DFT (PBE) predicts that LiCr2InF8 in I422 (no spin) has a cell volume per atom of 10.8 Å3/atom. r2SCAN meta-GGA gives Sc3HfRu8 in R3m, no. 160 a cell volume per atom of 16.1 Å3/atom. PET-OMat-S (machine-learned potential) predicts that Ir2NiCuAl4 in Cmmm, no. 65 has a cell volume per atom of 13.2 Å3/atom. DFT (PBE) predicts that Pb2ZrSnO6 in Cm, no. 8 has a cell volume per atom of 14.7 Å3/atom.